Calculated properties

According to PBEsol, monoclinic SrTeF6 [C2/m] (remark: doubtful) has a mean electron mass of 1.15 m_e. According to r²SCAN, cubic LuCu4Au [F-43m] has a volume of 14.3 Å³/atom. At the SG4 level, monoclinic YP5 [P2_1/m] (+1.6% uniaxial strain along [010]) shows a volume of 19.3 Å³/atom. At the PBEsol level, hexagonal NaInSe2 [P-6m2] shows a density of 4.789 g/cm³, a mean distance to the nearest neighbour of 2.851 Å, a lattice constant a of 4.413 Å, a lattice constant c of 6.080 Å and a mean distance from the In site to its 6 nearest neighbours of 3.049 Å. According to rVV10, Ti2SnS5Se [P3m1] has an energy of formation of -1.04 eV/atom. At the LDA level, cubic VWTiRu [F-43m] shows an elastic constant C44 of 79.18 GPa, a Poisson's ratio (Hill average) of 0.338, a longitudinal speed of sound in a polycrystal of 5.798 km/s, a transverse speed of sound in a polycrystal of 2.870 km/s and an elastic Debye temperature of 399.3 K. According to PET-OMat-S (machine-learned potential), monoclinic V2Pd8NiRu [C2/m] (+2.4% uniaxial strain along [010]) has an energy relative to the unstrained cell of 4.002 meV/atom and a uniaxial stress, positive in tension of 3.574 GPa. At the r²SCAN level, rhombohedral Cd5S2Se3 [R3m] (+1% biaxial strain in the (0001) plane) (remark: without LO-TO splitting) shows a top optical phonon of 286 cm-1. At the r²SCAN level, hexagonal GaP (+3.6% biaxial strain in the (10-10) plane, other dimensions held) shows a mean distance to the nearest neighbour of 2.390 Å, a shortest distance from P to its first shell of neighbours of 2.390 Å and a longest distance from P to its first shell of neighbours of 2.445 Å. At the LDA level, tetragonal Li2MgHgAs2 [P-4m2] shows an energy of formation of -0.57 eV/atom. According to PBEsol+D3(BJ), KCuCl2 [I-42d] (remark: doubtful: it relaxed to a cell whose proportions differ from the given one's by over 8%) has a calculated smallest direct gap of 1.580 eV. According to r²SCAN, rhombohedral Ga5As4Sb [R3m] (remark: doubtful: the gap is so narrow that the bands may be crossed or inverted) has a calculated band gap of 0.04 eV. At the PBEsol level, L12 Pd3Sn [Pm-3m] (-0.75% biaxial strain in the (111) plane) shows an energy relative to the unstrained cell of 1.687 meV/atom and a mean in-plane stress, positive in tension of -2.382 GPa. According to SCAN, tetragonal PdCu2In [P4/mmm] has an energy of formation of -0.21 eV/atom. According to r²SCAN, Rb2PdSe2 [Immm] has a volume of 29.6 Å³/atom. According to r2SCAN+D3(BJ), rhombohedral CdHgZn2S4 [R3m] (-4.5% uniaxial strain along [11-20], other dimensions held) has an energy relative to the unstrained cell of 14.18 meV/atom and a uniaxial stress, positive in tension of -4.580 GPa.